DFT results

Q: What does HSE06+D3(BJ) give for F3Kr [No. 14]?
A: The volume per atom is 17.7 A^3/atom.

Q: What does DFT-HSE06 give for CrLiO4Rb [No. 173]?
A: The bulk modulus B is 29 GPa.

Task: estimate the WC result for GaIn3S2Te2 [No. 22] (remark: doubtful: the k-mesh, or the interpolation on it, may be too coarse).
Answer: volume per atom 27.5 A^3/atom

Task: estimate the DFT-PBEsol result for CoMnNi2Pt2 [No. 10].
Answer: volume per atom 12.4 A^3/atom

Task: estimate the N12 result for AlCaGaSe3Te [No. 1].
Answer: volume per atom 28.5 A^3/atom

Task: estimate the PBEsol+D3(BJ) result for Al4S4BrClI2 [P1].
Answer: m_e* 0.58 m₀

Task: estimate the DFT-PBEsol result for AlGaPd2Zn4 [No. 187].
Answer: D(E) averaged from about 0.2 eV below to about 0.2 eV above E_F 0.229 states/eV per atom

Task: estimate the DFT-PBEsol result for CuPt7 [No. 225] (-1% strain applied along the [111] axis).
Answer: D(E) averaged from about 0.2 eV below to about 0.2 eV above E_F 1.204 states/eV per atom, E(ε) − E(0) 1.298 meV/atom and uniaxial stress σ (positive in tension) -2.886 GPa

Task: estimate the DFT (LDA) result for HfZr2S3Se3 [R3].
Answer: strong-absorption onset (α = 10 μm⁻¹) 1.274 eV, R(589 nm) 49.45 %, refractive index n (λ = 589 nm) 3.135, optical extinction coefficient at a wavelength of 589 nm 2.777, refractive index n (λ = 193 nm) 1.754 and optical extinction coefficient at a wavelength of 193 nm 2.106

Q: What does TM give for InN [No. 136] (ε_biax = -1.5% in the (001) plane, all other strains zero)?
A: The E(ε) − E(0) is 6.195 meV/atom and the avg. in-plane stress (+ = tension) is -3.882 GPa.

Task: estimate the DFT-PBEsol result for InMg5Ni [No. 123] ((001) plane strained biaxially by -1.5%).
Answer: volume per atom 20.1 A^3/atom

Task: estimate the SevenNet-0 (machine-learned potential) result for RuIrNi3Al5 [Cm].
Answer: Voigt–Reuss–Hill shear modulus 37.08 GPa, VRH Young's modulus 100.2 GPa, ν_H 0.351, polycrystalline P-wave velocity 4.749 km s⁻¹, polycrystalline transverse sound velocity 2.272 km s⁻¹ and θ_D^el 315.9 K